First-principles data

CsLiSnBr<sub>4</sub>Cl<sub>2</sub> (C2); rev-vdW-DF2; V/N 36 Å³ per atom
Hg2Mg2Se3Te (P-4m2); PET-OMat-S (machine-learned potential); lowest optical phonon frequency at Γ (imaginary shown as negative) 12.71 1/cm
InGa<sub>5</sub>Bi<sub>6</sub> (P3m1), biaxially strained by -2% in the (0001) plane; DFT-r2SCAN (remark: doubtful: differences from other cells or methods may come from unequal k-meshes, smearings or other settings); lowest optical phonon frequency at Γ (imaginary shown as negative) 19.62 1/cm
Mg<sub>2</sub>AuAg (Fm-3m), relaxed from I4/mmm; DFT-r2SCAN; calculated band gap 0.0 eV
WMo<sub>2</sub> (P-1), biaxially strained by +3% in the (010) plane; DFT-HSE06; calculated band gap 0.0 eV
Cs2Sn2PSb (P3m1); DFT-HSE06; density 4.823 g/cm³; average distance from each atom to its closest neighbor 3.082 angstrom; a 4.302 angstrom; length of lattice vector c 14.09 angstrom; mean first-shell distance at the Cs site 3.983 angstrom
ScSi<sub>2</sub> (P6/mmm), lattice parameters set to YSi<sub>2</sub> values; PBEsol+SOC; DOS near E<sub>F</sub> (about ±0.2 eV) 0.665 states/eV per atom
MoAl2 (Cmcm); HSEsol; calculated band gap 0.0 eV [measured: MoAl2 (phase not stated): band gap = 0 eV (metallic, no gap)]